DFT results

[GGA-PBEsol] LuSiNO2 in Imma, on the lattice of LuTiNO2: directional harmonic mean hole mass ⟨1/mh*⟩⁻¹ = 0.593 m0, median optical transition energy = 7.247 eV
[HLE17] NiAs-type MgTe in P63/mmc, +1% uniaxial strain along [1-100], other dimensions held: directional harmonic mean hole mass ⟨1/mh*⟩⁻¹ = 0.384 m0
[WC] InScZnO4 in R3m, +2% biaxial strain in the (0001) plane, other dimensions held: directional harmonic mean hole mass ⟨1/mh*⟩⁻¹ = 0.648 m0, total energy per atom referenced to zero strain = 11.97 meV atom⁻¹, mean biaxial stress (tension positive) = 7.313 GPa
[GGA-PBEsol] Cd2InLiSe4 in I-42m, +1.5% biaxial strain in the (001) plane: directional harmonic mean hole mass ⟨1/mh*⟩⁻¹ = 0.329 m0, total energy per atom referenced to zero strain = 1.313 meV atom⁻¹, mean biaxial stress (tension positive) = 0.526 GPa
[rev-vdW-DF2+U] Na2ZnSiS4 in I-4, at 2 GPa: directional harmonic mean hole mass ⟨1/mh*⟩⁻¹ = 0.670 m0
[TM] PtSe2O8 in C2/m: directional harmonic mean hole mass ⟨1/mh*⟩⁻¹ = 2.786 m0
[r2SCAN+D3(BJ)] C4H10N4Te2 in P-1, at 4 GPa (remark: doubtful): directional harmonic mean hole mass ⟨1/mh*⟩⁻¹ = 1.170 m0
[r²SCAN] C3NP2RhSr3 in Pm (remark: doubtful: the gap is so narrow that the bands may be inverted): directional harmonic mean hole mass ⟨1/mh*⟩⁻¹ = 0.596 m0
[GGA-PBEsol] AlInSb2 in P3m1: directional harmonic mean hole mass ⟨1/mh*⟩⁻¹ = 0.085 m0
[GGA-PBEsol] BaLaPSe in R3m, on the lattice of SrLaPSe (remark: doubtful): directional harmonic mean hole mass ⟨1/mh*⟩⁻¹ = 0.569 m0
[SCAN+rVV10] AgAlSe4Ti in I-4: directional harmonic mean hole mass ⟨1/mh*⟩⁻¹ = 1.135 m0
[r²SCAN] AsB2P in I-42d: directional harmonic mean hole mass ⟨1/mh*⟩⁻¹ = 0.248 m0